crystal	symmetry	system	functional	remark	result
wurtzite GaN	P63mc	Mg on Ga's site next to Mn on Ga's site, charge -1, spin 2, about Cs symmetry, nucleus: Ga with 4 N at 1.95 to 1.96 Å, 3.17 Å from the atom with the most spin, mean of 2 alike	DD-PBE0 on HSE06 geometries	the isotropic part lacks core polarization	isotropic ⁶⁹Ga hyperfine coupling a 9.39 MHz; axial ⁶⁹Ga hyperfine coupling b (A∥ = a + 2b) 0.67 MHz
the reaction CH3CH(CH3)NC(CH2)NC(CH2)CH3* → CH3C(CH2)NC(CH2)NC(CH3)CH3* + H* on Al/Cu-terminated η2-CuAl(001) (axes b < c < a)	-	-	harmonic transition-state theory on optB88-vdW//rev-vdW-DF2	the same calculation in rev-vdW-DF2 missed its lab check on barriers	log10 of the forward rate constant in s⁻¹ (200 °C) 0.7; log10 of the forward rate constant in s⁻¹ (300 °C) 2.9; log10 of the forward rate constant in s⁻¹ (400 °C) 4.4; log10 of the backward rate constant in s⁻¹ (300 °C, per site at unit coverages) 7.0
Hf-substituted rutile GeO2 (P42/mnm) ([Hf] = 1.5×10²¹ cm⁻³, 4.17% of Ge sites)	-	non-SOC calculation, ordered array of neutral impurities, host at its undoped r2SCAN lattice constants	HSE06 on r²SCAN geometries	not checked against measurements	band velocity relative to the undoped band's (corrected for the array's band folding, conduction band, at the level that one electron per dopant would reach) 0.94; spectral weight kept by the unfolded band (conduction band, at the level that one electron per dopant would reach) 95 %; share of the band on Hf (conduction band, at the level that one electron per dopant would reach) 0.7 %; share of the band on the replaced atom before doping (conduction band, at the level that one electron per dopant would reach) 2.4 %
am-In2O3	-	O atom (bonded to 4 In; 3.86 Å from the defect) at an O vacancy (charge +2; the missing O was bonded to 3 In; nearest metals In at 2.3 Å, In at 2.3 Å, In at 2.6 Å, In at 3.0 Å and In at 3.5 Å)	LAK on r²SCAN geometries	such values missed their lab check; a learned potential made the glass; includes a lasting rearrangement of the glass	quadrupole coupling C_Q of ¹⁷O -2.62 MHz
polar orthorhombic ZrO2 (space group Pca2₁)	-	film orientation (011), biaxial strain +2%, switching mode uniform, path via tetragonal	r²SCAN+rVV10	-	volume per cation site (at the transition state) 34.83 Å³; calculated band gap (at the transition state) 4.73 eV
bare Rh(111) slab	-	Br atom (bonded to Si, and to Rh of the surface; one of 3 alike) of intact adsorbed SiBr4, coverage = 1.01/nm2	r²SCAN+rVV10	at best metastable, as a reacted form is lower	bond length Br-Si 2.24 Å; bond length Br-Rh (to the surface) 2.64 Å; height above the adsorbate-free surface's top heavy atom 2.7 Å
the reaction Cu(P(CH3)3)(Cp)* → Cu(Cp)* + P(CH3)3* on Al-terminated θ-CuAl2(001) precovered with 3.3 (Cp) per nm²	-	1.83 nm² cell	rev-vdW-DF2	this method missed its lab check on clean surfaces' barriers; the barrier may be far too high, as the path may not begin at the reactant's lowest pose; the layer rearranges into a higher form than its reference, and a lower one may exist; the search may have missed a lower arrangement of the layer	activation barrier from the adsorbed reactant 1.30 eV; energy of the transition state relative to the gas-phase reactant 0.59 eV
reaction HCOOH* → HCO* + OH* on Ru(0001) precovered with 1.3 chd per nm²	-	1.59 nm² cell, chd: 1,3-cyclohexadiene	RPBE//rev-vdW-DF2	the search may have missed a lower arrangement of the layer; any barrier to entering the layer is left out	energy of the transition state relative to the gas-phase reactant 0.49 eV
amorphous Al2O3 (7.2 F nm⁻²)	-	ligand transfer F* + AlCl3 → Cl* + AlFCl2, which hands Cl to a top Al atom (originally bonded to 2 O and 2 F), 1.11 nm² surface cell	r²SCAN+rVV10	one patch of a glass that a learned potential made; the surface is metastable, as it has a lower form	zero-point correction to the activation barrier (from the adsorbed state) 0.00 eV; zero-point correction to the transition-state energy (relative to the separated reactants) 0.04 eV; zero-point correction to the adsorption energy before reaction 0.03 eV; zero-point correction to the reaction energy (from the separated reactants to the separated products) 0.00 eV
(001)-oriented monoclinic P21/c Hf0.5Zr0.5O2 between two O-ended IrO2(100) electrodes, short-circuited	-	8 cation planes thick, ordered alloy, clamped to the polar phase's lattice, twofold axis a along the polar phase's long axis, rutile IrO2 strained to fit the film, abrupt single-domain model, at the narrower of its two interfaces	r²SCAN+rVV10	not checked against measurements; the film reconstructed here	areal density of contacts from the film's O to the electrode's Ir 7.6 per nm²; shortest length of contacts from the film's O to the electrode's Ir 1.94 Å; mean length of contacts from the film's O to the electrode's Ir 2.04 Å; areal density of contacts from the film's Hf to the electrode's O 5.0 per nm²; shortest length of contacts from the film's Hf to the electrode's O 2.07 Å; mean length of contacts from the film's Hf to the electrode's O 2.16 Å
Si(100)-2×1 fully terminated by H–Si–Si–H dimers	-	reaction Si-H* + SiH3(NiPr2) → Si-NiPr2* + SiH4 (ligand's swap with surface hydrogen), 1.18 nm² supercell	transition-state theory on HSE06-D3(BJ)//r²SCAN+rVV10 with a ωB97M-V cluster correction	not checked against measurements; a higher saddle may lie on the way	log10 of the rate constant of crossing the barrier in s⁻¹ (from the adsorbed state, 100 °C) -10.7; log10 of the rate constant of crossing the barrier in s⁻¹ (from the adsorbed state, 200 °C) -5.9; log10 of the rate constant of crossing the barrier in s⁻¹ (from the adsorbed state, 300 °C) -2.7; log10 of the rate constant of crossing the barrier in s⁻¹ (from the adsorbed state, 400 °C) -0.5
Cl elimination from adsorbed IrCl3 to adsorbed IrCl2 on Si-terminated IrSi(011) (lattice axes b < a < c) carrying 8.3 I/nm²	-	surface cell area 1.57 nm²	optB88-vdW//rev-vdW-DF2	the same calculation in rev-vdW-DF2 missed its lab check on clean surfaces' barriers; the layer rearranges into a higher form than its reference, and a lower one may exist; any barrier to entering the layer is left out; only an estimate, as no saddle converged	energy of the transition state relative to the gas-phase reactant -2.09 eV